Within DFT-LDA, wurtzite Al₀.₆₇Sc₀.₃₃N doped with O (12.5% of anion sites), charge-compensated by cation vacancies (4.17% of cation sites) (unstressed, one Al₃₀Sc₁₆N₄₂O₆ SQS, uniform polarity inversion across the flat-layer hexagonal state) (remark: not checked against measurements) is found to have a switching barrier of 63.4 meV per formula unit and an energy of the reversed state relative to the start, with the dopants left in place of 22.0 meV per formula unit.
gaseous Sn(NEtMe)3 (name: tris(ethylmethylamido)tin) was studied in binary-encounter-Bethe (BEB) theory on Hartree-Fock orbitals with an ωB97M-V threshold (remark: not checked against measurements), where its total electron-impact ionization cross section at 8 eV equals 0.230 Å², its total electron-impact ionization cross section at 10 eV equals 0.890 Å², its total electron-impact ionization cross section at 12 eV equals 2.03 Å², its total electron-impact ionization cross section at 15 eV equals 4.80 Å², its total electron-impact ionization cross section at 20 eV equals 12.1 Å² and its total electron-impact ionization cross section at 30 eV equals 23.3 Å².